First-principles data

Within transition-state theory on rev-vdW-DF2//r2SCAN+rVV10, bis(ethylcyclopentadienyl)ruthenium adsorbed on a full inhibitor layer of benzotriazole (bound by benzotriazole + NH2* → C6H4N3* + NH3; 3.4 per nm²), less one molecule per cell, on NH₂/NH-terminated amorphous Si₃N₄ (4.3 NH₂/nm², 4.3 NH/nm²) (1.16 nm² supercell) (remark: not checked against measurements; one patch of a glass that a learned potential made; the slab has a lower form; with estimated vibrations) is found to have a Arrhenius activation energy of molecular desorption (250 °C) of 0.83 eV, a log10 of the rate constant of molecular desorption in s⁻¹ (150 °C) of 8.3, a log10 of the rate constant of molecular desorption in s⁻¹ (250 °C) of 10.3 and a log10 of the rate constant of molecular desorption in s⁻¹ (350 °C) of 11.5.
Within transition-state theory on r2SCAN+rVV10, MoO2Cl2 adsorbed on a full inhibitor layer of 3-hexyne (bound by hexyne → C6H9* + ½ H2; 3.4 per nm²), less one molecule per cell, on bare W(110) surface (1.48 nm² supercell) (remark: not checked against measurements; with estimated vibrations) is found to have a Arrhenius activation energy of molecular desorption (400 °C) of 4.65 eV, a log10 of the prefactor of molecular desorption in s⁻¹ (400 °C) of 18.0, a log10 of the rate constant of molecular desorption in s⁻¹ (250 °C) of -26.9, a log10 of the rate constant of molecular desorption in s⁻¹ (400 °C) of -16.8 and a log10 of the rate constant of molecular desorption in s⁻¹ (550 °C) of -10.5.